Simulation summary

SnBi2Sb2 [P3m1], wavelength: 633, thickness: 10
functional: r2SCAN+rVV10, for the best-conducting or the mean polarisation
remark: above a zero of ε1 at 0.16 eV that is too damped to count
lowest plasmon resonance energy (max-conductivity or avg. polarization): 14.50 eV

AlSi<sub>7</sub>C<sub>8</sub> [F-43m, No. 216]
functional: r2SCAN, for the best-conducting or the mean polarisation
lowest plasmon resonance energy (max-conductivity or avg. polarization): 1.43 eV

SnInAu<sub>2</sub>Li<sub>4</sub> [P-4m2, No. 115]
functional: r2SCAN, for the best-conducting or the mean polarisation
lowest plasmon resonance energy (max-conductivity or avg. polarization): 2.63 eV

ScCuCsTe<sub>3</sub> [Cmcm, No. 63]
functional: r2SCAN, for the best-conducting or the mean polarisation
remark: above a zero of ε1 at 1.45 eV that is too damped to count
lowest plasmon resonance energy (max-conductivity or avg. polarization): 11.27 eV

Sc<sub>7</sub>Y<sub>6</sub>Te<sub>14</sub> [R-3, No. 148], wavelength: 633, thickness: 10
functional: r2SCAN, for the best-conducting or the mean polarisation
remark: above a zero of ε1 at 1.84 eV that is too damped to count
lowest plasmon resonance energy (max-conductivity or avg. polarization): 16.17 eV

In<sub>6</sub>Pt<sub>2</sub>Ni [I4/mmm, No. 139]
functional: r2SCAN, for the best-conducting or the mean polarisation
lowest plasmon resonance energy (max-conductivity or avg. polarization): 12.81 eV

HgBa [Pm-3m, No. 221]
functional: r2SCAN+rVV10, for the best-conducting or the mean polarisation
lowest plasmon resonance energy (max-conductivity or avg. polarization): 3.73 eV

Sr3Sc4O8 [R-3m]
functional: r2SCAN, for the best-conducting or the mean polarisation
lowest plasmon resonance energy (max-conductivity or avg. polarization): 2.04 eV

InPtMg [F-43m, No. 216]
functional: r2SCAN, for the best-conducting or the mean polarisation
remark: above a zero of ε1 at 3.90 eV that is too damped to count
lowest plasmon resonance energy (max-conductivity or avg. polarization): 6.99 eV

ZnAl [I41md]
functional: r2SCAN, for the best-conducting or the mean polarisation
lowest plasmon resonance energy (max-conductivity or avg. polarization): 14.32 eV

Li2Ca6Sc4O11 [Pmmm]
functional: r2SCAN, for the best-conducting or the mean polarisation
remark: above a zero of ε1 at 0.58 eV that is too damped to count
lowest plasmon resonance energy (max-conductivity or avg. polarization): 12.86 eV

Ba<sub>2</sub>LaCu<sub>3</sub>O<sub>7</sub> (La-123) [Pmmm, No. 47]
functional: r2SCAN, for the best-conducting or the mean polarisation
remark: above a zero of ε1 at 0.81 eV that is too damped to count
lowest plasmon resonance energy (max-conductivity or avg. polarization): 22.35 eV

Li3Y4MgSn4Bi4 [P-4m2]
functional: r2SCAN+rVV10, for the best-conducting or the mean polarisation
remark: above a zero of ε1 at 1.75 eV that is too damped to count
lowest plasmon resonance energy (max-conductivity or avg. polarization): 13.79 eV

SnTaSe2 [P63/mmc]
functional: r2SCAN, for the best-conducting or the mean polarisation
remark: above a zero of ε1 at 2.40 eV that is too damped to count
lowest plasmon resonance energy (max-conductivity or avg. polarization): 19.23 eV

Sr7LaBi6Br2 [Fm-3m]
functional: r2SCAN+rVV10, for the best-conducting or the mean polarisation
lowest plasmon resonance energy (max-conductivity or avg. polarization): 1.43 eV

B1 yttrium monotelluride
functional: r2SCAN+rVV10, for the best-conducting or the mean polarisation
remark: above a zero of ε1 at 2.34 eV that is too damped to count
lowest plasmon resonance energy (max-conductivity or avg. polarization): 16.06 eV